Calculations on FeTiTe3 (P21/m) with r2SCAN+rVV10 yield a shear modulus of 14.9 GPa, a Young's modulus of 37.3 GPa, a Poisson ratio of 0.25, a density of 5.96 g/cm³, a hydrostatic bulk modulus of 24.0 GPa and a universal anisotropy index of 1.3.